Task: estimate the r²SCAN result for intermetallic Sr2Ca3Pt2 (C2/m, #12).
Answer: mean Bader effective charge Q_B of Sr 1.13 e, mean Bader effective charge Q_B of Ca 0.96 e and mean Bader effective charge Q_B of Pt -2.57 e

Task: estimate the r2SCAN+rVV10 result for C11H9F3RuS (P-1, #2).
Answer: electron band mass 10.00 mₑ